Computed values

With r²SCAN, we obtain for the (001) facet of Ni18 Pd3 Ta7 (space group Pmmn) (no spin) a work function of 4.69 eV.

With r²SCAN, we obtain for the (113) facet of Ir3 Ni1 Rh2 Ta2 (space group P4̄m2) (no spin) a work function of 4.80 eV.